Crystal & Space group & Case & Functional & γ_surf [J/m2] \\
\hline
monoclinic PtCoGeSi & P2₁ & (100) slab, 14.4 Å thick & DFT-PBE & 0.68 \\